Computed values

Ag4Al3 [Immm, no. 71], ε_biax = +1% in the (001) plane
functional: BEEF-vdW
density of electronic states g(E) within roughly 0.2 eV on either side of the Fermi level: 0.286 states/eV per atom
strain energy per atom: 1.405 meV per atom
direction-averaged in-plane stress σ_ip (positive for tension): 1.365 GPa

Y2LuGaN [P4/mmm, no. 123]
functional: r2SCAN
computed bandgap: 0.00 eV

TaNi5 [F-43m], +1.2% uniaxial strain along [111]
functional: r2SCAN
remark: without LO-TO splitting
highest-frequency Γ mode without LO–TO splitting: 457 cm-1

NiPd2Sn [P4/mmm]
functional: r2SCAN
density of electronic states g(E) within roughly 0.4 eV on either side of the Fermi level: 0.616 states/eV per atom
shear modulus (VRH average): 68.33 GPa
E_VRH: 181.1 GPa
maximum zone-centre vibrational frequency of the computational cell: 240.1 cm-1
formation energy referenced to the Pm-3m phases of Pd3Sn and Ni3Sn: 44.08 meV per atom
Hill-averaged Poisson ratio: 0.325

Mg3InGe8 [R-3m, no. 166]
functional: r2SCAN
computed bandgap: 0.00 eV

Hg5ZnSe2Te4 [P3m1, no. 156]
functional: PET-OMAD-S (machine-learned potential)
E_form: -0.19 eV atom⁻¹

Heusler Co2MnSb, under 1.5 GPa
functional: CHGNet 0.3.0 (machine-learned potential)
softest optical mode frequency at q = 0 (negative if unstable): 86.89 cm-1

SrVF6 [R-3m]
functional: r2SCAN
volume: 12.7 Å³ per atom

MgCdTeS [Pm, no. 6]
functional: HSE06
distance from sulfur to the closest atom in its first coordination shell: 2.458 Å
longest S–X distance (X = first-shell neighbor): 2.696 Å

CdZnSnSe4 [I-4, no. 82], ε_biax = +1% in the (001) plane
functional: HSE06
computed bandgap: 1.78 eV

InGa2AlN2Sb2 [Pm, no. 6]
functional: r2SCAN
density ρ: 5.701 g/cc
avg. NN distance r_NN: 2.151 Å
cell length a: 7.324 Å
b: 3.173 Å
c lattice constant: 7.326 Å
interaxial angle β in the conventional cell: 109.0 degrees

CsKMg2Sb2 [P4mm]
functional: r2SCAN
volume: 35.1 Å³ per atom